Simulation summary

formula & system & theory & remark & quadrupole coupling constant C_Q of ¹¹⁵In [MHz] \\
\hline
non-crystalline In-Zn oxide of metal composition In:Zn = 1:1 & In atom (bonded to 5 O at 2.05 to 2.31 Å), defect-free, quenched sample 5 & HSE06 on r²SCAN geometries & such values missed their lab check, which had only other elements; a learned potential made the glass & 111 \\